Calculated properties

MgAl7 in P-6m2
functional: DFT-PBE
compression modulus: 67 GPa

HfTaZr6Si8 in Pm
functional: MACE-MPA-0 (machine-learned potential)
compression modulus: 156 GPa

NbNiAl2 in I-4m2
functional: MACE-MPA-0 (machine-learned potential)
compression modulus: 148 GPa

ordered Si0.5Sn0.5 in Pmma
functional: GFN1-xTB (tight binding)
compression modulus: 70 GPa

W2S5O in I4/mmm
functional: DFT (LDA)
compression modulus: 131 GPa

ordered Ta0.5Nb0.5P in Imm2
functional: PET-MAD-S 1.6 (machine-learned potential)
compression modulus: 170 GPa

Cd6Te3SSe2 in Cm
functional: SevenNet-l3i5 (machine-learned potential)
compression modulus: 39 GPa

β-tin nitride
functional: PET-MAD-S 1.6 (machine-learned potential)
compression modulus: 115 GPa
lab value: Sn3N4 (γ, spinel, Fd-3m): bulk modulus 149 GPa (equation of state)

K2Na2H4Se3S in Cm
functional: PET-OMat-S+D3(BJ) (machine-learned potential)
compression modulus: 15 GPa

In3Sb3SeTe4S4 in Cm
functional: MACE-MPA-0+D3(BJ) (machine-learned potential)
compression modulus: 32 GPa

BaLiAgGeSe4 in I-4
functional: DFT-PBEsol
compression modulus: 39 GPa

Fe5Co2PtNi2 in P4mm
functional: SevenNet-0 (machine-learned potential)
compression modulus: 132 GPa